Simulation summary

Calculations on gas-phase CH$_4$ activation by MoBr$_4$ through oxidative addition to yield MoH(CH$_3$)Br$_4$ with r2SCAN-D4 on a saddle from the learned potential OrbMol-v2 (remark: not checked against measurements; DFT didn't confirm this saddle) yield a triplet transition-state electronic energy versus separated reactants of 314.1 kJ mol⁻¹.

With PBE0-D3(BJ) on a saddle from the learned potential OrbMol-v2, we obtain for the gas-phase reaction CoCp(CO) + Si(OH)3(Si(OH)3) → Co(Si(OH)3)2Cp(CO) (second reactant: a molecular model of an oxygen vacancy, which is an Si-Si bond; surface modeled: silica) (remark: not checked against measurements; DFT didn't confirm this saddle) a triplet TS2 electronic energy versus separated reactants, 2-step path of -21.6 kJ mol⁻¹.

Calculations on the gas-phase ligand exchange Pt(CH3)3Cp + Zn(C2H5)2 → Pt(C2H5)(CH3)2Cp + Zn(C2H5)(CH3) with r2SCAN-D4 on a saddle from the learned potential OrbMol-v2 (remark: not checked against measurements; DFT didn't confirm this saddle) yield a saddle-point electronic energy relative to the reactant asymptote on the singlet PES (step 1 of 2) of 137.5 kJ mol⁻¹.

Calculations on the gas-phase abstraction Rh(Me-amd)(CO)2 + Br → Rh(CH3NC(CH3)NCH2)(CO)2 + HBr (Me-amd: N,N'-dimethylacetamidinate) with PBE0-D3(BJ) on a saddle from the learned potential OrbMol-v2 (remark: not checked against measurements; DFT didn't confirm this saddle) yield an electronic energy of the doublet transition state relative to the separated reactants of -52.5 kJ mol⁻¹.

Calculations on the gas-phase insertion Pt(CH3)3Cp + SiCl2 → Pt(SiCl2CH3)(CH3)2Cp with PBE0-D3(BJ) on a saddle from the learned potential OrbMol-v2 (remark: not checked against measurements; DFT didn't confirm this saddle) yield an electronic energy change from the separated reactants to the transition structure on the singlet potential energy surface of 62.3 kJ mol⁻¹.

With r2SCAN-D4 on a saddle from the learned potential OrbMol-v2, we obtain for the protolytic ligand substitution of NbI$_5$(g) with HN(CH$_3$)$_2$(g) that produces Nb(N(CH$_3$)$_2$)I4(g) and releases HI(g) (remark: not checked against measurements; DFT didn't confirm this saddle) a saddle-point electronic energy relative to the reactant asymptote on the singlet PES (step 1 of 2) of -3.6 kJ mol⁻¹.

Calculations on the protonolysis reaction RhHCl$_2$(g) + H$_2$(g) → RhH$_2$Cl(g) + HCl(g) with PBE0-D3(BJ) on a saddle from the learned potential OrbMol-v2 (remark: not checked against measurements; DFT didn't confirm this saddle) yield a triplet transition-state electronic energy versus separated reactants of 55.9 kJ mol⁻¹.

Calculations on the protonolysis reaction Si(OCH$_3$)$_4$(g) + HCl(g) → SiCl(OCH$_3$)$_3$(g) + CH$_3$OH(g) with r2SCAN-D4 on a saddle from the learned potential OrbMol-v2 (remark: not checked against measurements; DFT didn't confirm this saddle) yield an electronic energy change from the separated reactants to the transition structure on the singlet potential energy surface of 50.9 kJ mol⁻¹.